{"compound": "Ca2CdO3", "space_group": "Immm, No. 71", "method": "DFT (r2SCAN)", "formation energy [eV per atom]": -2.60}